Computed values

At the HSE06 level, Mo3Cu in P2/m (on the lattice of Mo3Ag) shows a minimum optical phonon frequency ω_min at the Γ point (imaginary modes negative) of 54.16 cm⁻¹. According to PBEsol, monoclinic LuTaSe4 in P2/c has a minimum optical phonon frequency ω_min at the Γ point (imaginary modes negative) of 38.63 cm⁻¹. According to r2SCAN+D3(BJ), monoclinic ordered Hf0.5Zr0.5S2 in P2/m has a minimum optical phonon frequency ω_min at the Γ point (imaginary modes negative) of 21.29 cm⁻¹. According to PBEsol, cubic AlVO4 in F-43m has a minimum optical phonon frequency ω_min at the Γ point (imaginary modes negative) of 18.28 cm⁻¹, a mean clamped-ion dielectric constant of 2.567, a direction-averaged n(0) of 1.602 and a signed birefringence (n_ε − n_ω) of 0.000. According to MACE-MPA-0+D3(BJ) (machine-learned potential), Se4O9 in R-3 (-3% biaxial strain in the (0001) plane, other dimensions held) has a minimum optical phonon frequency ω_min at the Γ point (imaginary modes negative) of 73.96 cm⁻¹. At the LDA level, tetragonal Cu2HgSiSe4 in I-42m shows a minimum optical phonon frequency ω_min at the Γ point (imaginary modes negative) of 35.83 cm⁻¹. According to MACE-MPA-0 (machine-learned potential), tetragonal ordered SrI0.5Br1.5 in P-4m2 has a minimum optical phonon frequency ω_min at the Γ point (imaginary modes negative) of 22.03 cm⁻¹. At the PET-OMat-S (machine-learned potential) level, cubic antiperovskite Ca3GeO (+1.5% uniaxial strain along [001], other dimensions held) shows a minimum optical phonon frequency ω_min at the Γ point (imaginary modes negative) of 95.91 cm⁻¹.